DFT results

PBE predicts that TaSiC₂ (#186) has a unit-cell parameter a of 3.227 Å, a unit-cell edge length c of 11.07 Å, a ρ of 7.756 g/cm^3, a mean nearest-neighbor separation of 1.971 Å and a min. internuclear distance of 1.931 Å.
PBEsol predicts that the (101) facet of tetragonal platinum(II) sulfide (18.1 Å film) has an electron affinity of 4.96 eV.
r²SCAN gives C14 Mg₂Y a density of electronic states g(E) within roughly 0.4 eV on either side of the Fermi level of 0.935 states/eV per atom.
r2SCAN+rVV10 gives the (001) facet of ordered NiGe₀.₅Si₀.₅ (#4) (9.2 Å film) a density of electronic states g(E) within roughly 0.2 eV on either side of the Fermi level of 0.292 states/eV per atom.
vdW-DF-cx gives the (100) facet of IrCuAl₄ (#97) (12.1 Å film) (remark: doubtful: it includes the strain energy of another functional's geometry) a surface energy σ of 1.89 J/m2.
HSE06@PBE gives the (112̄0) facet of ordered Mg₀.₅Zn₀.₅Te (#156) (6.6 Å film) a computed Eg of 3.04 eV.
PW91 gives bcc gold (remark: doubtful) a density of electronic states g(E) within roughly 0.2 eV on either side of the Fermi level of 0.279 states/eV per atom.
PW91 predicts that HfTiGe2Si2 (C2) has a density of electronic states g(E) within roughly 0.2 eV on either side of the Fermi level of 0.353 states/eV per atom.